When the (11-20) MgHg$_3$S$_3$Se surface [R3m, rhombohedral] (4.2 Å film) is calculated with HISS+SOC, the calculated band gap is 2.80 eV.

When the (010) Al$_2$Ge$_2$O$_7$ surface [P2$_1$/c, monoclinic] (14.4 Å film) is calculated with HSE06, the calculated smallest direct gap is 4.999 eV.